Computed values

r2SCAN run on diamond-cubic Ge, silicon-fluorine pair (Si_{Ge}–F_{i}), at the measured lattice, charge +1, C1 symmetry, atom: the defect's F, with 1 Si and 1 Ge as neighbours finished: on-site force constant (stiffest axis, with all other atoms held) = 20.7 eV/Å², on-site force constant (middle axis, with all other atoms held) = 1.55 eV/Å², on-site force constant (softest axis, with all other atoms held) = 0.66 eV/Å²
r2SCAN run on corundum (Al2O3), carbon-silicon pair (C_{Al}–Si_{Al}), charge -1, C1 symmetry, atom: the defect's C, with 2 O and 1 Si as neighbours finished: on-site force constant (stiffest axis, with all other atoms held) = 45.8 eV/Å², on-site force constant (middle axis, with all other atoms held) = 25.7 eV/Å², on-site force constant (softest axis, with all other atoms held) = 17.8 eV/Å²
r2SCAN run on o-HfO2 (Pca21), titanium-oxygen pair (Ti_{Hf}–O_{i}), charge +2, at a 3-fold site of O, C1 symmetry, atom: the defect's O with the shorter distance to its nearest O, with 1 O, 1 Ti and 2 Hf as neighbours finished: on-site force constant (stiffest axis, with all other atoms held) = 28.3 eV/Å², on-site force constant (middle axis, with all other atoms held) = 15.1 eV/Å², on-site force constant (softest axis, with all other atoms held) = 6.26 eV/Å²